Re2SSe3, sheet by WC -> density of states within about 0.2 eV of the Fermi level 0.269 states/eV per atom
monoclinic WMo2VSe8 (No. 6) by optB88-vdW -> density of states within about 0.4 eV of the Fermi level 0.391 states/eV per atom
rhombohedral HgZnSn2O6 (No. 146), ε_biax = +1.2% in the (0001) plane by TASK -> hole mass (harmonic mean over directions) 3.131 m_e
trigonal AlVC2 (No. 156) by PET-OMAD-S (machine-learned potential) -> formation energy 0.2 eV/atom
Ta2O5 (Cmmm), started as Cmmm by PBEsol -> lattice constant a 3.845 Å, lattice constant b 13.02 Å, lattice constant c 3.865 Å, density 7.585 g/cm³, mean distance to the nearest neighbour 1.936 Å, shortest distance from Ta to another atom 1.903 Å [experimental value: Ta2O5 (β (orthorhombic)): density = 8.18 g/cm³ (296 K)]
tetragonal WSe3 (No. 130) by r2SCAN (remark: doubtful: it includes the strain energy of another functional's geometry) -> formation energy -0.1 eV/atom
delta-AuSn (No. 194) by revTPSS -> density of states within about 0.2 eV of the Fermi level 0.319 states/eV per atom, mean Fermi velocity 11.44 10⁵ m/s
cubic Co3Mn (No. 221), ε_biax = +0.5% in the (001) plane by MEAM (force field) -> volume 11 Å³/atom
rhombohedral GaCrO3 (No. 161), in the InCrO3 lattice by HSE06 -> magnetic moment 0.6 μB/atom
orthorhombic FeSnF4 (No. 65) by SevenNet-0 (machine-learned potential) -> volume 16 Å³/atom
trigonal Ta2V3MoC6 (No. 156), in the Ta2Nb3MoC6 lattice by r2SCAN -> calculated band gap 0.0 eV
trigonal InGaSe2 (No. 156) by GLLB-SC -> electron effective mass 0.13 m_e
orthorhombic Mg2ScTa (No. 25), ε_biax = +2.4% in the (001) plane by PBEsol -> lattice constant a 2.971 Å, lattice constant b 5.402 Å, lattice constant c 5.154 Å, density 5.510 g/cm³, mean distance to the nearest neighbour 2.932 Å, shortest distance from Sc to its first shell of neighbours 2.959 Å
trigonal TiIrAl (No. 156) by PBE -> formation energy -0.4 eV/atom
Sb2SeTe2, nanosheet, uniaxial strain of +1.5% parallel to the shortest primitive vector by PBE0@PBE (remark: doubtful) -> electron affinity 3.9 eV
tetragonal Sr2TiIrO6 (No. 123) by MACE-MPA-0 (machine-learned potential) -> shear modulus (Hill average) 74.44 GPa, Young's modulus (Hill average) 195.1 GPa, elastic constant C11 269.2 GPa, elastic constant C12 129.3 GPa, elastic constant C13 116.5 GPa, elastic constant C33 278.0 GPa